First-principles data

Within PBEsol, Zn substituting for Ga (4-fold site) in InGa2AlO6 (Cm) (1 in 8) is found to have a calculated largest energy gap near the Fermi level of 1.718 eV and a calculated gap between the highest occupied and lowest unoccupied levels of 0.000 eV.
Within PW91, a neutral missing Zn atom (v$_{Zn}$) in Be$_3$ZnO$_4$ (No. 121) (40-atom supercell at +0.5% (001) epitaxial strain) is found to have a calculated largest energy gap near the Fermi level of 4.272 eV and a calculated gap between the highest occupied and lowest unoccupied levels of 0.000 eV.
Within PBE, substitutional Sn on the Al site (Sn$_{Al}$) (next to 8 Al and 4 Cu) in CuAl$_3$ (No. 12) (on 1 of 27 sublattice sites) (remark: doubtful: it includes the strain energy of another functional's geometry) is found to have an energy of substitution of 0.8 eV.
YSc$_2$N$_3$(10$\bar{1}$0) surface (No. 164) (8.5 Å thick film) was studied in PBE, where its WF equals 3.6 eV.
The (11-20) surface of WMoC (R3m) (6.0 Å film) was studied in PBE, where its density of electronic states g(E) within roughly 0.2 eV on either side of the Fermi level equals 0.837 states/eV per atom.
Within MACE-MPA-0 (machine-learned potential), As substituting for N (site 1 of 2) in Hf4CN2 (I-4m2) (1 in 10) is found to have an energy of substitution of 4.0 eV.
Within PBE, Cu₂CeSiGe (#107) (remark: doubtful) is found to have a density of electronic states g(E) within roughly 0.2 eV on either side of the Fermi level of 1.161 states/eV per atom and a near-E$_F$ spin polarization of 63.75 %.
Within PBE, a neutral Ga vacancy (site 2 of 2) in LaBiGa2O6 (R3) (30-atom cell, from the pure elements) is found to have a defect formation energy of 6.5 eV.
The neutral H interstitial (H$_{i}$) in Ti$_3$CN$_2$ (No. 164) (supercell of 48 atoms) was studied in PBEsol, where its largest atomic shift in the host crystal equals 0.102 Å.
Within PBE, B2 ScAg(110) surface (12.2 Å thick film) is found to have a surface energy per unit area of 1.1 J/m^2.
ordered Hf$_{0.5}$Zr$_{0.5}$C(11$\bar{2}$0) surface (No. 166) (5.0 Å thick film) was studied in PBE, where its calculated bandgap equals 0.0 eV.
Within SevenNet-0 (machine-learned potential), CaAgAs (No. 189) is found to have a G$_H$ of 21.10 GPa, an E$_{VRH}$ of 55.99 GPa, an elastic stiffness c11 of 76.97 GPa, an elastic stiffness c12 of 38.20 GPa, an elastic stiffness c13 of 41.00 GPa and an elastic stiffness c33 of 92.22 GPa.
Within PBE, W$_2$Ag(010) surface (No. 69) (4.4 Å thick film) is found to have a calculated bandgap of 0.0 eV.
Fe$_2$PtNi (No. 47) was studied in PBE, where its density of electronic states g(E) within roughly 0.2 eV on either side of the Fermi level equals 0.593 states/eV per atom, its mean Fermi speed equals 4.392 10⁵ m/s, its near-E$_F$ spin polarization equals -46.37 % and its maximum local spin moment equals 2.753 μB.
BiSbS3 (C2) was studied in PBEsol, where its calculated largest energy gap near the Fermi level equals 0.715 eV and its calculated gap between the highest occupied and lowest unoccupied levels equals 0.715 eV.
Within PBE, scheelite-type PbWO$_4$(001) surface (6.0 Å thick film) is found to have an ionization potential of 5.9 eV.
Experiment gives SiO2 (amorphous) an ionisation energy of 9.4 eV. Within PBEsol, a (001) slab of low cristobalite (SiO$_2$) (8.9 Å thick film) is found to have an ionization potential of 8.2 eV.
Measurements on bulk CdS (hexagonal, P63mc) find a band gap of 2.42 eV. wurtzite CdS(11$\bar{2}$0) surface (No. 186) (8.4 Å thick film) was studied in HSE06, where its calculated smallest direct gap equals 2.842 eV.
Within CHGNet 0.3.0 (machine-learned potential), FeCo3 (P-6m2) is found to have a mean atomic volume of 11 Å³/atom.
A sheet of NbWS4 (Cm) (2 layers) was studied in LDA, where its WF equals 6.2 eV.
Within LDA, ordered GaP$_{0.5}$Sb$_{0.5}$ (No. 156) is found to have a density of electronic states g(E) within roughly 0.2 eV on either side of the Fermi level of 0.051 states/eV per atom.
C substituting for N in Na2NBr (P-6m2) (1 in 8) was studied in SevenNet-l3i5 (machine-learned potential), where its energy of substitution equals -1.0 eV.
Within PBE, NbPO$_5$ (No. 129) is found to have an a-axis lattice constant of 6.481 Å, a cell parameter along the c axis of 4.193 Å, a calculated density of 3.845 g/cc, a mean nearest-neighbour distance of 1.603 Å and a mean P–neighbor distance (4 nearest neighbors) of 1.540 Å.
The (100) surface of LaAlO3 (I4/mcm) (5.4 Å film) was studied in PBEsol+D3, where its ionization potential equals 5.7 eV.